Calculated properties

Formula, Space group, Theory, Remark, Energy of mixing from Ag2CdSnS4 and Ag2CdSnSe4 in the Pm structure [meV/atom]
Ag2CdSnSe3S, Pm, HSE06, doubtful: this method may have relaxed the cell to another structure than the given one, 21.16